Computed values

Calculations on Ir6Cd3Al2Ga [Cmmm] with DFT-r2SCAN yield a density ρ of 14.86 g/cc, a mean NN distance of 2.631 Å, an a-axis lattice constant of 4.276 Å, a lattice parameter b of 12.82 Å, a cell parameter along the c axis of 6.583 Å and an average bond length from Al to its 8 closest atoms of 2.576 Å.
With DFT-r2SCAN, we obtain for Hg4SeTe3 [R3m] a density ρ of 7.721 g/cc, a mean NN distance of 2.781 Å, an a-axis lattice constant of 4.584 Å, a cell parameter along the c axis of 44.83 Å and a ⟨dNN⟩ (Hg site, 4-fold coordination) of 2.806 Å.